In<sub>7</sub>P<sub>2</sub>As<sub>2</sub>Sb<sub>3</sub> in R3m, rhombohedral, -1.2% strain applied along the [0001] axis
functional: PET-OMat-S (machine-learned potential)
strain energy: 1.102 meV per atom
uniaxial stress (tension positive): -0.919 GPa

NbRh<sub>5</sub> in Cmmm, orthorhombic, ε<sub>biax</sub> = -2.4% in the (001) plane
functional: r²SCAN+SOC
volume per atom: 13.9 Å³ per atom

ordered In<sub>0.2</sub>Al<sub>0.8</sub>N in Imm2, orthorhombic, ε<sub>biax</sub> = -1% in the (001) plane
functional: DFT-r2SCAN
maximum first-shell bond length around aluminum: 1.915 Å
strain perpendicular to the (001) plane: 1.095 %

C2GeSi5 in P3m1
functional: DFT (LDA)
ΔE<sub>f</sub>: 0.30 eV atom⁻¹